{"formula": "Ni₇Si", "sg": "Fm3̄m", "case": "Ge on the Si site, 1 of 4 replaced", "xc": "rVV10", "remark": "doubtful: the average over energy may be far from the value at the Fermi level itself, and can even change the other way", "spin polarization near the Fermi level [%]": -38.60}